Calculated properties

Task: estimate the r²SCAN result for Sc3Pt4Al7 (C2/m).
Answer: real part ε_1 of the complex permittivity for 633 nm light -7.3 and Im(ε) at 633 nm 20

Task: estimate the r2SCAN+rVV10 result for La8Ge3AsTe4 (R-3m).
Answer: real part ε_1 of the complex permittivity for 633 nm light 6.7 and Im(ε) at 633 nm 6.8